Simulation summary

| crystal | case | functional | remark | result |
|---|---|---|---|---|
| bare copper(110) | HfCl4 adsorbed on a full inhibitor layer of (dimethylamino)trimethylsilane (bound by SiMe3(NMe2) → SiC5H14N* + ½ H2; 1.9 per nm²), in-plane cell area 1.08 nm² | r2SCAN+rVV10 | - | closest Cl···Cu contact, Cl of the molecule to Cu of the surface 2.28 angstrom; d(Hf_mol···C_inh), shortest 2.26 angstrom; precursor Hf height relative to the top of the undisturbed layer (highest heavy atom) -0.4 angstrom; net Bader charge of the adsorbed molecule -0.22 e |
| Cu2O(100) with 5.6 bridging OH per nm² (a model of copper's native oxide) | HfCl4 adsorbed on a full inhibitor layer of 3-hexyne (bound by hexyne + H* → C6H11*; 2.8 per nm²), 1.43 nm² cell | r2SCAN+rVV10 | it binds more strongly between the inhibitors | closest Cl···Cu contact, Cl of the molecule to Cu of the surface 2.60 angstrom; closest Hf···O contact, Hf of the molecule to O of the surface 2.12 angstrom; precursor Hf height relative to the top of the undisturbed layer (highest heavy atom) -2.0 angstrom; net Bader charge of the adsorbed molecule -0.10 e |